Calculations on O-deficient site (V_O) with added F close to the a-SiO2/a-InGaZnO4 interface (a-InGaZnO4 side of interface 1, d = 6.4 Å) with r²SCAN (remark: one site in one model; a nearby site is lower; a lower state of another sort isn't counted; a lower structure may be missing; not checked against measurements) yield a binding energy of F relative to a free F atom (positive if bound), Fermi level at the VBM of amorphous InGaZnO4 of 4.02 eV, a binding energy of F relative to a free F atom (positive if bound), Fermi level at midgap of amorphous InGaZnO4 of 4.78 eV and an energy released on binding a free F atom, with the Fermi level at the conduction-band minimum of amorphous InGaZnO4 of 5.53 eV.
Calculations on O-deficient site (V_O) with added F close to the a-Al2O3/a-InGaZnO4 interface (a-InGaZnO4 side of interface 1, d = 6.4 Å) with HSE06 (remark: one site in one model; not checked against measurements) yield a binding energy with respect to atomic F (positive = exothermic binding), q = +1 → +1 of 5.02 eV.
With r²SCAN, we obtain for a C dangling bond (backed by three C, a C on a Si site of the top layer) with added F near the interface of SiO2 on the polar faces of 4H-SiC (model 4) (1.1 Å from the SiO2/4H-SiC(0001) Si-face interface (interface 1), on the 4H-SiC side) (remark: one site in one model; the site was built around H, so may be tight; a lower structure may be missing; not checked against measurements) a binding energy with respect to atomic F (positive = exothermic binding), q = 0 → 0 of 4.53 eV, an Eb(F) (free-atom reference, EF = EV of 4H-SiC, positive if bound) of 3.49 eV, an energy gain on capture of a neutral F atom from vacuum (Fermi level at the centre of the 4H-SiC gap, positive if exothermic) of 4.53 eV and a binding energy with respect to free atomic fluorine for a Fermi level at the 4H-SiC conduction-band edge (positive means favourable) of 4.53 eV.
Calculations on an O vacancy with added F near the interface of amorphous Al2O3 on amorphous InGaZn4O7 (0.2 Å into the amorphous InGaZn4O7 from interface 2) with HSE06 (remark: one site in one model; a lower structure may be missing; includes a wider rearrangement of the stack; not checked against measurements) yield a binding energy of F relative to a free F atom (positive if bound), Fermi level at the VBM of amorphous InGaZn4O7 of 3.58 eV and a binding energy of F relative to a free F atom (positive if bound), Fermi level at midgap of amorphous InGaZn4O7 of 4.81 eV.